First-principles data

Cleavage through a sheet of Al on Mo sites in the (100) plane of Mo (Im-3m) (2.52 Al per nm² or 1 per 4 primitive cells of the plane, neutral cell, cut between atomic planes 1.58 Å apart) was studied in DFT-r2SCAN (remark: not checked against measurements; r2SCAN probably overstates the clean faces' magnetism), where its change in rigid work of separation per Al atom relative to the pure crystal equals -1.52 eV, its maximum traction under rigid separation equals 40.7 GPa and its relative shift of the maximum traction from the pure-crystal value equals -5.0 %.